First-principles data

AgCNSe (#58), at the lattice parameters of AgCNS
functional: DD-r²SCANH
onset of strong absorption (10 per μm): 4.513 eV
reflectance at 589 nm: 12.32 %
refractive index at 589 nm: 2.082
extinction coefficient at 589 nm: 0.000
refractive index at 193 nm: 2.199
extinction coefficient at 193 nm: 1.464

ThCr2Si2-type BaPd<sub>2</sub>As<sub>2</sub> (#139), 3 GPa
functional: WC
density of states within about 0.2 eV of the Fermi level: 0.416 states/eV per atom